Calculated properties

| formula | symmetry | system | functional | average DOS within approximately ±0.2 eV of the Fermi level [states/eV per atom] | energy relative to the unstrained structure [meV/atom] | stress in shear [GPa] |
|---|---|---|---|---|---|---|
| HfSn2 | Cmcm | +1.5% shear strain between [001] and [010] | DFT (PBEsol) | 0.366 | 0.755 | 0.714 |